DFT results

HSE06 on r2SCAN geometries predicts that a Ga atom (neighbours O at 1.82, 1.84, 1.85 and 1.89 Å; nearest metal Zn at 2.71 Å; 4.13 Å from the defect) at an O vacancy (charge +1; the missing O was bonded to 2 In, 1 Ga and 1 Zn; nearest metals Ga at 1.9 Å, Zn at 2.4 Å, In at 2.7 Å, In at 2.8 Å and Zn at 3.4 Å) in low-density a-InGaZnO4 model with ρ = 4.75 g·cm⁻³ (remark: a learned potential made the glass; this form is never the stable one in HSE06) has a net s spin on the atom (in its PAW sphere) of 0.002 electrons, a net p spin on the atom (in its PAW sphere) of 0.003 electrons and a net d spin on the atom (in its PAW sphere) of 0.001 electrons.